According to optB88-vdW//rev-vdW-DF2, the reaction CH3OH* → CH3* + OH* on Ru(10-15) precovered with 1.2 dmbd per nm² (1.69 nm² cell, dmbd: 2,3-dimethylbutadiene) (remark: the same calculation in rev-vdW-DF2 missed its lab check on clean surfaces' barriers; the clean surface was searched harder than the layer; the clean surface's cell may differ in width) has a coverage-induced shift of the transition-state energy from its clean-surface value, both relative to the gas phase of 0.15 eV. At the optB88-vdW//rev-vdW-DF2 level, CH3CH(CH3)OH* decomposition to CH3C(CH3)OH* + H* over Ir(111) in the presence of coadsorbed ethylcyclopentadienyl (EtCp) at 1.9 nm⁻² (cell cross-section 1.61 nm^2) (remark: the same calculation in rev-vdW-DF2 missed its lab check on clean surfaces' barriers; it binds differently on the clean surface; the clean surface's cell may differ in width) shows a coverage-induced shift of the transition-state energy from its clean-surface value, both relative to the gas phase of 0.10 eV. At the RPBE//rev-vdW-DF2 level, the formation of N(CH3)2* and NH2* from (CH3)2NNH2* on molybdenum (110) precovered with C6H6 at an areal density of 1.7 × 10¹⁴ cm⁻² (cell cross-section 1.75 nm^2) (remark: the clean surface's cell may differ in width) shows a coverage-induced shift of the transition-state energy from its clean-surface value, both relative to the gas phase of 0.52 eV. According to r2SCAN+rVV10//rev-vdW-DF2, the reaction Rh(acac)(cod)* → Rh(cod)* + acac* on Rh(211) precovered with 1.1 acac per nm² (1.78 nm² cell, acac: acetylacetonate, cod: 1,5-cyclooctadiene) (remark: the same calculation in rev-vdW-DF2 missed its lab check on clean surfaces' barriers; the barrier may be far too high, as the path may not begin at the reactant's lowest pose; the clean surface was searched harder than the layer; the slab's lower magnetic state isn't used) has a coverage-induced shift of the transition-state energy from its clean-surface value, both relative to the gas phase of 1.45 eV.